DFT results

At the r2SCAN level, one impact of a neutral 50 eV Ar atom on (100)-oriented Si slab with a 2×1 reconstruction and every dimer atom singly terminated by Cl (incident at 55° from the normal, on a line that passes 1.76 Å from Cl 1.9 Å above the top and 0.50 Å from Cl 1.9 Å above the top, slab at 0 K, at the moment of the greatest force on the projectile) (remark: not checked against measurements; one trajectory, not a mean) shows a potential energy (relative to the slab at rest and the projectile far away) of 21.65 eV.
According to r²SCAN+rVV10 on r²SCAN geometries, one impact of a neutral 6.8 eV Xe atom on pristine Pt(111) (θ$_i$ = 45° from the normal, impact parameters b$_1$ = 1.34 Å and b$_2$ = 1.03 Å (both top-layer Pt), T$_s$ = 0 K, at F$_{max}$ on the projectile) (remark: not checked against measurements; one trajectory, not a mean) has a potential energy (relative to the slab at rest and the projectile far away) of 2.58 eV.
At the RPBE on r²SCAN geometries level, one impact of a neutral 25 eV He atom on bare W(100) (incident along the normal, on a line that passes 1.36 Å from W at the top and 1.23 Å from W 1.5 Å below the top, slab at 0 K, at the moment of the greatest force on the projectile) (remark: not checked against measurements; one trajectory, not a mean) shows a potential energy (relative to the slab at rest and the projectile far away) of 16.43 eV.
According to RPBE on r²SCAN geometries, one impact of a neutral 50 eV Ar atom on initially bare Cu(111), after adding 9.1 Cl per nm² (incident along the normal, aimed at a point 0.1 Å from the middle of the widest gap between the top atoms, on a line that passes 0.09 Å from Cu 0.5 Å below the top and 1.39 Å from Cu 2.5 Å below the top, slab at 0 K, at the moment of the greatest force on the projectile) (remark: not checked against measurements; the pseudopotentials make the closest collision's repulsion too high; one trajectory, not a mean) has a potential energy (relative to the slab at rest and the projectile far away) of 33.46 eV.